r2SCAN meta-GGA gives F-43m ZnSe containing 6.9×10²⁰ cm⁻³ of I_Se defects (3.12% of Se sites) (regular array of uncharged dopant atoms, r2SCAN-optimized cell of the undoped host, site point group -43m) (remark: not checked against measurements) an average bond length around I of 2.781 Å, an I offset from the regular lattice position of 0.00 Å and an average distance from the original host atom to its nearest neighbors before substitution of 2.454 Å.